Crystal  Symmetry  System  Method  Remark  Result
monoclinic Y2TaNbO8  C2, No. 5  +0.75% uniaxial strain along [001]  PBEsol  -  hole mass (harmonic mean over directions) 1.744 m_e; energy relative to the unstrained cell 0.517 meV/atom; uniaxial stress, positive in tension 1.887 GPa
tetragonal CsLaSn2O6  I-42m, No. 121  -  PBE  doubtful  hole mass (harmonic mean over directions) 2.546 m_e
Al3As2Sb  Cm  +3% biaxial strain in the (001) plane  GLLB-SC  -  hole mass (harmonic mean over directions) 0.254 m_e
trigonal InBN2  P3m1, No. 156  -  mBJ  -  hole mass (harmonic mean over directions) 0.578 m_e
monoclinic Cu2BiSbO4  P2_1/m, No. 11  -  PBE+D3(BJ)  doubtful  hole mass (harmonic mean over directions) 3.374 m_e
monoclinic ZrGeO4  P2_1, No. 4  -  PBE  doubtful  hole mass (harmonic mean over directions) 2.451 m_e
trigonal GeSc4Te7  P-3m1, No. 164  +1.6% biaxial strain in the (0001) plane  LAK  -  hole mass (harmonic mean over directions) 0.519 m_e
BiPb2TaO6  Fm-3m  -  PBE  -  hole mass (harmonic mean over directions) 0.327 m_e
Mg3ZnTe4  P-43m  +2% biaxial strain in the (111) plane  PBE  -  hole mass (harmonic mean over directions) 0.345 m_e; energy relative to the unstrained cell 5.411 meV/atom; mean in-plane stress, positive in tension 1.295 GPa
tetragonal HfSnO4  P-42_1m, No. 113  -  r2SCAN  -  hole mass (harmonic mean over directions) 1.701 m_e
WMo3S8  -  2D form, +1.5% uniaxial strain along a shortest lattice vector  PBEsol  doubtful  hole mass (harmonic mean over directions) 0.515 m_e
rhombohedral Zn3InAlO6  R3m, No. 160  -1% biaxial strain in the (0001) plane  PBEsol  -  hole mass (harmonic mean over directions) 1.085 m_e; energy relative to the unstrained cell 2.121 meV/atom; mean in-plane stress, positive in tension -2.779 GPa